{"formula": "Hg2Se3Te3Zn4", "sg": "#156", "xc": "PET-OMAD-S (machine-learned potential)", "volume [Å³/atom]": 27.2}
{"formula": "ordered MgSiP0.5Sb0.5As", "sg": "#5", "xc": "LDA", "electron effective mass [m_e]": 0.24}
{"formula": "CsIn2NbTe4", "sg": "#121", "xc": "HSE06", "calculated band gap [eV]": 1.74}
{"formula": "Br", "sg": "P21/c", "xc": "HSE06+D3(BJ)", "lowest optical phonon at the zone centre (negative if imaginary) [cm⁻¹]": 25.23}
{"formula": "Ba2IrO3", "sg": "Immm", "xc": "SevenNet-0 (machine-learned potential)", "formation energy [eV/atom]": -1.90}
{"formula": "ReSe2Te2W", "sg": "#156", "xc": "rVV10", "bulk modulus [GPa]": 39}
{"formula": "B3Pt", "sg": "#187", "xc": "r²SCAN", "density of states within about 0.2 eV of the Fermi level [states/eV per atom]": 0.287, "mean Fermi velocity [10⁵ m/s]": 6.182, "Drude plasma energy (mean over directions) [eV]": 6.370, "Drude plasma energy (in the basal plane) [eV]": 4.967, "Drude plasma energy (along c) [eV]": 8.509, "resistivity times mean free path, ρλ (mean over directions) [10⁻¹⁶ Ω m²]": 9.096}
{"formula": "Br6LuSb", "sg": "#5", "xc": "rVV10", "formation energy [eV/atom]": -1.50}